Computed values

formula	space group	functional	remark	E(α = 1 μm⁻¹) [eV]
GeAs4Te7	P-3m1	r2SCAN with independent particles and optB86b-vdW's gap, where absorption reaches 1 per μm	by direct transitions alone, 0.16 eV above the indirect gap	0.32